{"compound": "Ba2Mn3P2O2", "space_group": "I4/mmm", "method": "hybrid DFT (HSE06)", "bandgap calculated with the HSE06 hybrid functional [eV]": 0.00}
{"compound": "AlSbSe2S", "space_group": "Pnma", "method": "r2SCAN+rVV10", "heat of formation [eV/atom]": -0.7}
{"compound": "NaTl2CuCl5", "space_group": "C2/c", "method": "DFT (r2SCAN)", "maximum atomic magnetic moment μ_max [μ_B]": 0.55, "magnetization [T]": 0.05, "min(E_non-FM) − EFM [meV per magnetic atom]": 1}
{"compound": "Ni8Fe3S12", "space_group": "P-31m", "method": "DFT (r2SCAN)", "maximum atomic magnetic moment μ_max [μ_B]": 3.46, "magnetization [T]": 0.21, "magnitude of the spin polarisation P at the Fermi energy [%]": 93, "min(E_non-FM) − EFM [meV per magnetic atom]": -125}
{"compound": "ArAs2", "space_group": "P-3m1", "method": "r2SCAN+D4", "mass per unit volume [g/cm3]": 3.43, "formation energy with respect to competing phases [meV/atom]": 26}
{"compound": "CeNi3Cd2", "space_group": "R3m", "method": "DFT (r2SCAN)", "remark": "the magnetic order is undecided", "total magnetic moment per atom [μB/atom]": 0.0}
{"compound": "(C2H3N3)2(I2)", "space_group": "P-1", "method": "r2SCAN+D4", "mean atomic volume [Å^3/atom]": 14}
{"compound": "β-magnesium silicide", "method": "DFT (r2SCAN)", "mass per unit volume [g/cm3]": 2.00, "formation energy with respect to competing phases [meV/atom]": -85, "atomisation energy per atom [eV/atom]": 2.90, "measured": "density 1.988 g/cm³ (CaF2 type)"}
{"compound": "BaSrAsI", "space_group": "R3m", "method": "DD-RSH-CAM with spin-orbit coupling", "computed Eg^dir − Eg (DD-RSH-CAM) [eV]": 0.11}
{"compound": "Pd3Sn7Sb2", "space_group": "P3m1", "system": "NM calculation", "method": "DFT (r2SCAN)", "mass per unit volume [g/cm3]": 7.86, "atomisation energy per atom [eV/atom]": 3.57, "N(EF) [per eV per atom]": 0.39}
{"compound": "Li2CaSiS4", "space_group": "I-42m", "method": "r2SCANh", "computed energy band gap [eV]": 3.7}
{"compound": "cubic cesium lead iodide", "method": "hybrid DFT (HSE06)", "computed energy band gap [eV]": 1.8}